Simulation summary

Experiment gives InS (β, orthorhombic, Pnnm) a band gap of 2.07 eV (indirect).
Q: What does HSE06 (with r²SCAN's spin-orbit coupling added) give for InS (space group P63/mmc) (gap: HSE06, wavelength: 589, thickness: 500)?
A: The computed SOC-corrected band gap is 1.70 eV and the computed difference between the minimum direct and fundamental band gaps including spin–orbit coupling is 0.00 eV.

Task: estimate the r²SCAN+rVV10 result for FeB-type HfSi (space group Pnma).
Answer: ratio of the two largest principal plasma energies (smaller/larger) 0.96, fraction of incident solar radiation absorbed by a flat surface 45 %, T_vis (daylight, 10 nm thick film) 26 %, negative of the ratio of the real to the imaginary part of the permittivity at 633 nm 0.00, reflectivity R(λ = 633 nm) 54 % and polarization-dependent reflectance difference (633 nm) 0 points

Q: What does r²SCAN, with independent particles give for Sb4Te3 (space group R-3m) (gap: HSE06, wavelength: 193, period: 100, width: 30, height: 150)?
A: The film refractive index at 193 nm is 1.34 and the optical constant k of the film at 193 nm is 1.58.

Task: estimate the r2SCAN meta-GGA result for La4Se3Tl (space group I4/mmm).
Answer: G 34 GPa and Young's modulus 86 GPa

Q: What does Meep, on r²SCAN give for hcp Mg (space group P63/mmc)?
A: The WGP ER (λ = 365 nm) is 20.5 dB and the 365 nm transmittance as a wire-grid polarizer is 85 %.

Q: What does vdW-DF3-opt2 give for SiTe4Zn2 (space group I-4)?
A: The volume per atom is 29.2 Å3/atom.

Q: What does DFT (PBEsol) give for Mg14CdZnO16 (space group P4/mmm) (temperature: 300, grain: 20)?
A: The largest principal value of the PBEsol BTE lattice thermal conductivity tensor at 300 K is 14.63 W/mK, the average lattice thermal conductivity of the isotopically pure crystal at 300 K (BTE, PBEsol) is 14.96 W/mK, the relative contribution of four-phonon processes to the scattering of heat-carrying modes at 300 K, from the Boltzmann transport equation with the PBEsol functional is 5.2 %, the thermal-conductivity-weighted median phonon mean free path Λ_50 at 300 K (Boltzmann transport, PBEsol) is 155.4 nm, the a-axis lattice thermal conductivity at 300 K (BTE, PBEsol) is 14.46 W/mK and the κ_L along b at 300 K (BTE, PBEsol) is 14.46 W/mK.

Task: estimate the r2SCAN meta-GGA result for SSeTb2 (space group I41/amd).
Answer: K_0 94 GPa

Q: What does isotropic Eliashberg theory in r²SCAN give for I3La4Sn2 (space group P-3m1)?
A: The isotropic Eliashberg T_c (r2SCAN) is 0.0 K.

Q: What does r2SCAN meta-GGA give for Hf2O (space group P-31m)?
A: The magnetic moment per atom is 0.00 Bohr magnetons per atom.

Task: estimate the r2SCAN meta-GGA result for CN4Ti5 (space group R-3m).
Answer: ΔE_f -1.77 eV per atom

Task: estimate the r²SCAN+rVV10, from the optical spectrum result for AsNd4Te3 (space group Cmmm).
Answer: ω_p,intra 3.43 eV

Task: estimate the r2SCAN meta-GGA result for the pseudobrookite-type MgO5Ti2(011) surface.
Answer: γ_surf 1.05 J/m2

Q: What does Meep, on r²SCAN give for CaSi3Sr4 (space group I4/mcm)?
A: The WGP ER (λ = 365 nm) is 21.5 dB and the 365 nm transmittance as a wire-grid polarizer is 64 %.

Task: estimate the HSEsol result for As2CuGa3Te2 (space group P-4m2).
Answer: computed energy gap 0.93 eV

Task: estimate the r2SCAN meta-GGA result for BiTeTi3 (space group P21/m).
Answer: ratio of the two largest principal plasma energies (smaller/larger) 0.95, fraction of incident solar radiation absorbed by a flat surface 50 %, T_vis (daylight, 10 nm thick film) 31 %, negative of the ratio of the real to the imaginary part of the permittivity at 633 nm 0.00, reflectivity R(λ = 633 nm) 48 % and polarization-dependent reflectance difference (633 nm) 6 points

Q: What does r2SCAN meta-GGA give for AsCTi3 (space group Cmcm)?
A: The density is 5.59 g cm⁻³, the ΔE vs. competing phases is -44 meV/atom, the atomization energy per atom is 5.94 eV per atom and the D(E_F) is 0.46 per eV per atom.

Task: estimate the r2SCAN meta-GGA result for La4PtIn12 (space group Im-3m).
Answer: K_0 63 GPa

Q: What does r²SCAN with the gap of HSE06, with independent particles give for Ca3O12Sn4Sr (space group Pm)?
A: The largest principal refractive index in the long-wavelength limit is 1.92 and the single-oscillator energy E_0 is 9.7 eV.

Task: estimate the Meep, on r²SCAN result for La6Mg23P (space group Fm-3m).
Answer: WGP ER (λ = 193 nm) 0.2 dB and 193 nm transmittance as a wire-grid polarizer 22 %

Q: What does strained cells' stresses (r²SCAN+rVV10) give for CdSnTe4Tl2 (space group I-42m) (temperature: 900, carriers: electrons, doping: 19)?
A: The longitudinal elastic modulus (AMSET input) is 46 GPa.

Experimentally, Ca3Zn (Cmcm) has a density of 2.2 g/cm³ (Re3B type, X-ray density, X-ray diffraction).
Q: What does r2SCAN meta-GGA give for Ca3Zn (space group Cmcm)?
A: The density is 2.25 g cm⁻³, the ΔE vs. competing phases is -1 meV/atom, the atomization energy per atom is 2.07 eV per atom and the D(E_F) is 0.96 per eV per atom.

Task: estimate the r2SCAN meta-GGA result for Ga8NiSc2 (space group P4/mmm).
Answer: ΔE_f -0.49 eV per atom

Task: estimate the strained cells' levels (r²SCAN, without spin-orbit coupling) result for CdMg2Se3 (space group Cc).
Answer: DP constant for holes 1.7 eV